DFT results

DFT-HSE06 gives an O vacancy with 2 N in place of 2 O beside it near the interface of amorphous SiO2 on amorphous InGaZnO4 (0.3 Å from interface 1 on the amorphous SiO2 side) (remark: one site in one model; a metastable level; involves a charge at which two N have bonded as N2 or its anion; the defect moves or rebonds away from this site; includes a wider rearrangement of the stack; an unsure charge correction; this method missed its lab check) a +5/+4 CTL referenced to the VBM of amorphous InGaZnO4 of 0.61 eV and a +4/+3 CTL referenced to the VBM of amorphous InGaZnO4 of 2.38 eV.